Calculated properties

With DFT-PBEsol, we obtain for Nb₂Ta₂CN (No. 164) (constrained to the Ta₂Mo₂CN lattice) a phonon-limited resistivity at 300 K of 15.6 μΩ cm.